intermetallic VW8 (I4/mmm)
functional: GGA-PBEsol
density of states within about 0.2 eV of the Fermi level: 0.409 states/eV per atom

Fe3Co3Ni (I4mm)
functional: SevenNet-l3i5 (machine-learned potential)
remark: doubtful: it relaxed to a cell whose proportions differ from the given one's by over 8%
volume: 11.4 Å³ per atom